Calculated properties

r2SCAN+rVV10 with HSE06 band edges run on AlGaSb₂ in P-4m2, manganese at an interstitial site, chemically ordered alloy (remark: a lower state may be missing; a further charge may be stable) finished: highest stable charge = 2 e, lowest stable charge = 0.00 e
hybrid DFT (HSE06) run on free-standing Janus MoSSe ML (2H) containing F at one S site finished: highest stable charge = 1 e, lowest stable charge = 0.00 e
DD-RSH-CAM run on wurtzite CdS, cadmium-site beryllium (remark: a further charge may be stable) finished: highest stable charge = 2 e, lowest stable charge = 0.00 e
r2SCAN with HSE06 band edges run on Al₃InP₄ in P-43m, aluminum-site iridium, chemically ordered alloy finished: highest stable charge = 2 e
DD-RSH-CAM run on rock-salt PbSe, selenium-site arsenic (remark: this method missed its lab check) finished: highest stable charge = 0.00 e, lowest stable charge = -1 e
r2SCAN with HSE06 band edges run on zinc-blende BN, boron-site manganese (remark: this method missed its lab check) finished: highest stable charge = 2 e, lowest stable charge = -1 e
r2SCAN with HSE06 band edges run on Si2CN4 in Aea2, Mo on C's site (remark: a further charge may be stable) finished: highest stable charge = 2 e
hybrid DFT (HSE06) run on HfZrO4 in P-1, Gd on Hf's site, an ordered alloy (remark: not checked against measurements) finished: highest stable charge = 1 e, lowest stable charge = -1 e
DD-RSH-CAM run on Al₃InAs₄ in P-43m, indium-site rhodium, chemically ordered alloy (remark: a charge may not be stable) finished: highest stable charge = 2 e, lowest stable charge = -2 e
r2SCAN with HSE06 band edges run on luzonite AlGa₃As₄, gold at an interstitial site, chemically ordered alloy (remark: a lower state may be missing) finished: highest stable charge = 1 e, lowest stable charge = -1 e
r2SCAN with HSE06 band edges run on ZnMgO₂ in Pmc2₁, zinc-site platinum, chemically ordered alloy finished: highest stable charge = 2 e
r2SCAN+rVV10 with HSE06 band edges run on rhombohedral Bi₂Se₃, selenium-site iodine, Wyckoff 6c, CN = 3 (Bi), d_avg = 2.85 Å (remark: a further charge may be stable; this method missed its lab check) finished: highest stable charge = 1 e, lowest stable charge = 0.00 e
DD-RSH-CAM run on 1T-HfS2 in P-3m1, Ti on Hf's site (remark: this method missed its lab check) finished: highest stable charge = 0.00 e, lowest stable charge = -1 e
hybrid DFT (HSE06) run on AlInP₂ in P-4m2, phosphorus-site bromine (remark: a further charge may be stable) finished: highest stable charge = 2 e, lowest stable charge = 0.00 e
hybrid DFT (HSE06) run on alpha-MoTe₂, molybdenum-site rhodium (remark: a charge may not be stable; a further charge may be stable) finished: highest stable charge = 1 e
r2SCAN with HSE06 band edges run on argutite (GeO₂), germanium-site ruthenium (remark: a further charge may be stable) finished: highest stable charge = 2 e, lowest stable charge = -1 e